Pb3Zr5Te (space group P63/mcm, no. 193), Hf_Zr center (8-fold site), 1-in-20 replacement; hybrid DFT (HSE06); energy of substitution 0.5 eV